First-principles data

With DFT-r2SCAN, we obtain for a 2D sheet of Nb₂PdS₆ (C2/m, no. 12) (2 layers) an average DOS within approximately ±0.2 eV of the Fermi level of 0.155 states/eV per atom. With DFT-PBEsol, we obtain for O₆Os₂Rb (I4₁/amd, no. 141) an a of 7.175 Å and a unit-cell edge length c of 10.15 Å.